When a (0001) film of YbAl2Ge2 (about 14 Å thick, with Ga for the outermost Al) is calculated with rMS-RPBEl (remark: doubtful), the work function Φ is 4.5 eV.

We ran r²SCAN+rVV10 on Mn substituting for Sn in Ca6Sn2O [Fm-3m] (1 in 8) (remark: doubtful: the moment doesn't fit the electron count, so bands are partly filled on this k-mesh) and found that its computed energy gap between occupied and unoccupied states is 0.000 eV.